## Hg in Al6Ga26In4N36
VASP (PBE+U) results
energy barrier for hole capture: 0.271 eV
radiative electron capture coefficient: 0.241 10⁻¹³ cm³/s

## mercury in Al₈Ga₂₇In₁N₃₆
HSE06 configuration-coordinate curves (equal parabolas), with PBE+U band edges corrected to HSE06 results
energy barrier for hole capture: 0.776 eV

## (C, Si) pair in the Al₂₆Ga₁₀N₃₆ host
HSE06 configuration-coordinate curves (equal parabolas), with PBE+U band edges corrected to HSE06 results
energy barrier for hole capture: 0.0390 eV

## zinc in Al₈Ga₂₈N₃₆
VASP (HSE06 on PBE+U geometries) results
energy barrier for hole capture: 0.0839 eV
log10 of the capture coefficient for holes: -5.32 cm³/s

## phosphorus in Al₄Ga₃₂N₃₆
HSE06 configuration-coordinate curves (equal parabolas), with PBE+U band edges corrected to HSE06 results
energy barrier for hole capture: 0.00436 eV

## Zn in Al3Ga33N36
VASP (PBE+U) results
energy barrier for hole capture: 0.0548 eV
luminescence energy E_lum: 2.52 eV

## (Li, O) pair in the AlN host
HSE06 configuration-coordinate curves (equal parabolas), with PBE+U band edges corrected to HSE06 results
energy barrier for hole capture: 0.246 eV

## zinc in Al₂Ga₃₄N₃₆
VASP (PBE+U) results
energy barrier for hole capture: 0.0514 eV
luminescence energy E_lum: 2.51 eV